[HSE06+D3] Ba3PbO4 (#38): volume per atom = 20.2 Å^3/atom
[r2SCAN] PdAgTl2Cl6 (#225), Zn at the Tl position (Zn_Tl), sublattice concentration 1/8 (remark: doubtful): N(E) within ~0.4 eV of EF = 0.320 states/eV per atom
[PBEsol] ZrTi3Ru2 (#123), W at the Ti position (W_Ti) (13-fold site), sublattice concentration 1/12: N(E) within ~0.4 eV of EF = 0.723 states/eV per atom
[r2SCAN+D3(BJ)] InGa2AlP4 (I-4), neutral Al vacancy, 40-atom cell: total spin moment ms of the cell = 2.992 μB, largest on-site spin moment = 0.341 μB
[PET-OMat-S (machine-learned potential)] Cd3Hg2Se5 (#8), Sb at the Se position (Sb_Se) (site 3 of 5), sublattice concentration 1/15: substitution energy E_sub = 1.73 eV
[rMS-RPBEl] AuInSn2 (#160), (11-20) surface plane, 4.3 Å thick film: vacuum work function = 4.12 eV
[MACE-MPA-0 (machine-learned potential)] Sc3InAl2N6 (#6), Zr at the Sc position (Zr_Sc) (site 2 of 3), sublattice concentration 1/6: substitution energy E_sub = 0.78 eV
[WC] SrGaP (#62), Cl at the P position (Cl_P), sublattice concentration 1/8 (remark: doubtful: it includes the strain energy of another functional's geometry): substitution energy E_sub = -0.93 eV
[r2SCAN+D3(BJ)] HfSn2S6 (#164), As at the S position (As_S) (site 1 of 3), sublattice concentration 1/24: substitution energy E_sub = 2.20 eV
[HSE12s] La2NiSn4 (#38), (110) surface plane, 6.4 Å thick film (remark: doubtful: it includes the strain energy of another functional's geometry): γ_surf = 0.87 J/m²
[r2SCAN] ScNi5 (#191), Al at the Ni position (Al_Ni) (6-fold site), 3.33% Al substitution: N(E) within ~0.4 eV of EF = 0.878 states/eV per atom, spin polarization P close to the Fermi level = -40.20 %, largest on-site spin moment = 0.437 μB
[LDA] Rh2AgZn3 (#65): N(E) within ~0.4 eV of EF = 0.242 states/eV per atom
[HSE06] Ca2ScPd3, thin film exposing the (101) face, slab thickness of about 10 Å, indexed in the ordered cell, Ca atoms nearest the surface replaced with La: N(E) within ~0.2 eV of EF = 0.522 states/eV per atom
[r2SCAN] Al3BN2P2 (#156), (11-20) surface plane, 8.2 Å thick film: conduction band minimum below the vacuum level = 3.51 eV
[r2SCAN] LiLa2RuO6 (P21/c), neutral H interstitial, 40-atom cell, from the pure elements (remark: not the ground state): formation enthalpy = -0.01 eV
[SG4] AlInO2 (#107): G_VRH = 34.83 GPa, Young's modulus (Voigt–Reuss–Hill average) = 94.52 GPa, InO–AlO mixing energy (I4/mmm endmembers as reference) = -35.05 meV per atom, Poisson's ratio (Voigt–Reuss–Hill average) = 0.357